Crystal	System	Functional	Remark	Result
amorphous In-Ga-Zn oxide (In:Ga:Zn = 2:1:3)	O atom (bonded to 1 In and 2 Zn; to 1 In and 3 Zn without the defect; 3.83 Å from the defect) at interstitial H (charge +1; as a hydroxyl; nearest metals In at 2.3 Å, Zn at 2.5 Å, In at 2.6 Å, Zn at 3.0 Å and In at 3.1 Å)	LAK on r2SCAN geometries	such values missed their lab check; a learned potential made the glass	quadrupole coupling C_Q of ¹⁷O 3.94 MHz
am-InGaZnO4	O atom (bonded to 3 Ga at 1.87 to 2.05 Å), melt-quench model no. 3, without defects	LAK on r2SCAN geometries	such values missed their lab check; a learned potential made the glass	quadrupole coupling C_Q of ¹⁷O 4.46 MHz
amorphous mixed oxide of indium, gallium and zinc in the atomic proportions 1:3:6	O atom (bonded to 2 Ga and 2 Zn; 2.94 Å from the defect) at interstitial H (charge -1; as H on metal; nearest metals Zn at 1.6 Å, Zn at 1.7 Å, Ga at 2.3 Å, Zn at 2.8 Å and In at 3.1 Å)	HSE06 on r2SCAN geometries	such values missed their lab check; a learned potential made the glass; usually not the lowest form at this charge	quadrupole coupling C_Q of ¹⁷O 3.04 MHz
amorphous mixed oxide of indium, gallium and zinc in the atomic proportions 4:2:3	O atom (bonded to 1 In, 1 Ga and 1 Zn; 2.89 Å from the defect) at interstitial H (charge +1; as a hydroxyl; nearest metals Zn at 2.3 Å, Zn at 2.4 Å, Zn at 2.8 Å, In at 2.9 Å and Zn at 2.9 Å)	r²SCAN	such values missed their lab check; a learned potential made the glass; the sign means little, as η is near 1	quadrupole coupling C_Q of ¹⁷O -3.21 MHz; field-gradient asymmetry η 0.98
amorphous In-Ga oxide (In:Ga = 1:2)	O atom (bonded to 2 In and 1 Ga; 2.86 Å from the defect) at interstitial H (charge -1; as H on metal; nearest metals In at 1.8 Å, Ga at 1.9 Å, Ga at 3.2 Å, In at 3.3 Å and Ga at 3.7 Å)	HSE06 on r2SCAN geometries	such values missed their lab check; a learned potential made the glass; usually not the lowest form at this charge	quadrupole coupling C_Q of ¹⁷O 5.37 MHz
amorphous gallium zinc oxide with an atomic Ga:Zn ratio of 1:1	O atom (bonded to 1 Ga and 2 Zn at 1.78 to 1.91 Å), melt-quench model no. 1, without defects	r2SCAN with semicore states	such values missed their lab check; a learned potential made the glass; the sign means little, as η is near 1	quadrupole coupling C_Q of ¹⁷O -4.94 MHz
amorphous mixed oxide of indium, gallium and zinc in the atomic proportions 1:1:4	O atom (bonded to 1 In, 1 Ga and 2 Zn; 3.47 Å from the defect) at interstitial H (charge +1; as a hydroxyl; nearest metals Zn at 2.5 Å, In at 2.6 Å, Ga at 2.7 Å, In at 2.8 Å and Zn at 2.9 Å)	r²SCAN	such values missed their lab check; a learned potential made the glass	quadrupole coupling C_Q of ¹⁷O 3.30 MHz; field-gradient asymmetry η 0.67
amorphous mixed oxide of indium, gallium and zinc in the atomic proportions 1:4:1	O atom (bonded to 2 Ga and 1 Zn; 3.28 Å from the defect) at interstitial H (charge -1; as a hydroxyl; nearest metals Ga at 2.4 Å, In at 2.4 Å, Ga at 2.6 Å, Ga at 2.7 Å and Ga at 3.3 Å)	HSE06 on r2SCAN geometries	such values missed their lab check; a learned potential made the glass; metals trap two of the electrons, and in HSE06 such forms are almost never as stable as charge +1; includes a lasting rearrangement of the glass; the sign means little, as η is near 1	quadrupole coupling C_Q of ¹⁷O -3.53 MHz
amorphous mixed oxide of indium, gallium and zinc in the atomic proportions 2:1:1	O atom (bonded to 3 In and 1 Ga at 1.94 to 2.27 Å), melt-quench model no. 6, without defects	HSE06 on r2SCAN geometries	such values missed their lab check; a learned potential made the glass	quadrupole coupling C_Q of ¹⁷O -2.41 MHz
amorphous mixed oxide of indium, gallium and zinc in the atomic proportions 2:3:1	O atom (bonded to 1 In, 2 Ga and 1 Zn at 1.84 to 2.25 Å), melt-quench model no. 2, without defects	HSE06 on r2SCAN geometries	such values missed their lab check; a learned potential made the glass	quadrupole coupling C_Q of ¹⁷O 3.08 MHz
amorphous mixed oxide of indium, gallium and zinc in the atomic proportions 3:1:1	O atom (bonded to 2 In and 2 Ga; 3.79 Å from the defect) at interstitial H (charge -1; as a hydroxyl; nearest metals Zn at 2.3 Å, Zn at 2.4 Å, Ga at 2.5 Å, Ga at 2.6 Å and In at 2.6 Å)	HSE06 on r2SCAN geometries	such values missed their lab check; a learned potential made the glass; it may ionize in a larger cell; metals trap two of the electrons, and in HSE06 such forms are almost never as stable as charge +1	quadrupole coupling C_Q of ¹⁷O -2.03 MHz
amorphous In-Ga-Zn oxide (In:Ga:Zn = 2:2:1)	O atom (of a hydroxyl; neighbours Ga at 2.08 Å (which has 5 O), In at 2.23 Å (6 O), In at 2.33 Å (5 O); H at 0.973 Å; 0.97 Å from the defect) at interstitial H (charge +1; as a hydroxyl; nearest metals Ga at 2.5 Å, In at 2.7 Å, Ga at 2.8 Å, Zn at 2.8 Å and In at 2.9 Å)	LAK on r2SCAN geometries	such values missed their lab check; a learned potential made the glass	quadrupole coupling C_Q of ¹⁷O -6.78 MHz; field-gradient asymmetry η 0.14
amorphous indium zinc oxide with an atomic In:Zn ratio of 1:2	O atom (bonded to 1 In and 3 Zn; 4.00 Å from the defect) at interstitial H (charge -1; as a hydroxyl; nearest metals Zn at 2.3 Å, Zn at 2.6 Å, Zn at 2.6 Å, Zn at 2.6 Å and Zn at 2.7 Å)	r²SCAN	such values missed their lab check; a learned potential made the glass; it may ionize in a larger cell; metals trap two of the electrons, and in HSE06 such forms are almost never as stable as charge +1	quadrupole coupling C_Q of ¹⁷O -1.51 MHz; field-gradient asymmetry η 0.70
amorphous gallium zinc oxide with an atomic Ga:Zn ratio of 1:5	O atom (bonded to 1 Ga and 3 Zn at 1.81 to 2.20 Å), melt-quench model no. 1, without defects	HSE06 on r2SCAN geometries	such values missed their lab check; a learned potential made the glass	quadrupole coupling C_Q of ¹⁷O 3.60 MHz
amorphous mixed oxide of indium, gallium and zinc in the atomic proportions 4:1:1	O atom (bonded to 4 In at 2.10 to 2.33 Å), melt-quench model no. 2, without defects	r2SCAN with semicore states	such values missed their lab check; a learned potential made the glass; the sign means little, as η is near 1	quadrupole coupling C_Q of ¹⁷O 2.28 MHz
am-Ga2O3	O atom (bonded to 3 Ga; 3.22 Å from the defect) at interstitial H (charge +1; as a hydroxyl; nearest metals Ga at 2.3 Å, Ga at 2.4 Å, Ga at 2.5 Å, Ga at 2.7 Å and Ga at 3.1 Å)	LAK on r2SCAN geometries	such values missed their lab check; a learned potential made the glass	quadrupole coupling C_Q of ¹⁷O 6.74 MHz
amorphous mixed oxide of indium, gallium and zinc in the atomic proportions 2:1:2	O atom (bonded to 1 In, 1 Ga and 1 Zn; 3.52 Å from the defect) at an O vacancy (charge +2; the missing O was bonded to 3 In; nearest metals In at 2.2 Å, In at 2.9 Å, In at 3.0 Å, Zn at 3.1 Å and Ga at 3.6 Å)	HSE06 on r2SCAN geometries	such values missed their lab check; a learned potential made the glass	quadrupole coupling C_Q of ¹⁷O 4.22 MHz
amorphous In-Ga-Zn oxide (In:Ga:Zn = 10:1:1)	O atom (bonded to 4 In; 2.88 Å from the defect) at interstitial H (charge +1; as a hydroxyl; nearest metals In at 2.6 Å, In at 2.7 Å, In at 2.8 Å, Ga at 3.0 Å and In at 3.2 Å)	r²SCAN	such values missed their lab check; a learned potential made the glass	quadrupole coupling C_Q of ¹⁷O 3.25 MHz; field-gradient asymmetry η 0.27
am-In2O3	O atom (bonded to 3 In; 2.46 Å from the defect) at interstitial H (charge +1; as a hydroxyl; nearest metals In at 2.6 Å, In at 2.6 Å, In at 2.7 Å, In at 3.1 Å and In at 3.3 Å)	LAK on r2SCAN geometries	such values missed their lab check; a learned potential made the glass	quadrupole coupling C_Q of ¹⁷O 4.27 MHz
amorphous gallium zinc oxide with an atomic Ga:Zn ratio of 1:2	O atom (bonded to 2 Ga; 3.84 Å from the defect) at interstitial H (charge +1; as a hydroxyl; nearest metals Zn at 2.5 Å, Zn at 2.7 Å, Zn at 2.8 Å, Ga at 2.8 Å and Ga at 3.1 Å)	LAK on r2SCAN geometries	such values missed their lab check; a learned potential made the glass; includes a lasting rearrangement of the glass; the sign means little, as η is near 1	quadrupole coupling C_Q of ¹⁷O -4.37 MHz
amorphous mixed oxide of indium, gallium and zinc in the atomic proportions 5:1:6	O atom (neighbours Zn at 1.94 Å (which has 3 O), In at 2.09 Å (6 O), In at 2.16 Å (6 O); 3.1 Å from the defect) at an O vacancy (charge 0; the missing O was bonded to 1 In, 1 Ga and 1 Zn; nearest metals Zn at 1.5 Å, Ga at 1.7 Å, In at 2.7 Å, Zn at 3.2 Å and Zn at 3.4 Å)	r²SCAN	such values missed their lab check; a learned potential made the glass; it may ionize in a larger cell	quadrupole coupling C_Q of ¹⁷O 4.00 MHz; field-gradient asymmetry η 0.51
amorphous indium gallium oxide with an atomic In:Ga ratio of 3:1	O atom (bonded to 3 In; 3.09 Å from the defect) at an O vacancy holding two H (charge 0; as two H on metals; the missing O was bonded to 1 In and 2 Ga; nearest metals Ga at 1.8 Å, In at 2.2 Å, Ga at 2.5 Å, Ga at 2.9 Å and Ga at 3.5 Å)	HSE06 on r2SCAN geometries	such values missed their lab check; a learned potential made the glass	quadrupole coupling C_Q of ¹⁷O 6.61 MHz
amorphous In-Zn oxide (In:Zn = 2:1)	O atom (bonded to 3 In; 2.48 Å from the defect) at an O vacancy holding two H (charge +2; as one H on metal and a hydroxyl; the missing O was bonded to 2 In and 2 Zn; nearest metals In at 2.0 Å, Zn at 2.1 Å, In at 2.7 Å, Zn at 3.3 Å and Zn at 3.4 Å)	HSE06 on r2SCAN geometries	such values missed their lab check; a learned potential made the glass	quadrupole coupling C_Q of ¹⁷O 4.77 MHz
amorphous gallium zinc oxide with an atomic Ga:Zn ratio of 2:1	O atom (bonded to 1 Ga and 2 Zn; 3.27 Å from the defect) at an O vacancy (charge +2; the missing O was bonded to 1 Ga and 2 Zn; nearest metals Ga at 1.9 Å, Zn at 2.9 Å, Ga at 2.9 Å, Zn at 3.0 Å and Zn at 3.1 Å)	r²SCAN	such values missed their lab check; a learned potential made the glass	quadrupole coupling C_Q of ¹⁷O 5.33 MHz; field-gradient asymmetry η 0.35